DFT results

barium strontium telluride (BaSrTe2) [R3m, #160] by HSE06 hybrid DFT (remark: doubtful: it includes the strain energy of another functional's geometry) -> energy of formation -1.9 eV/atom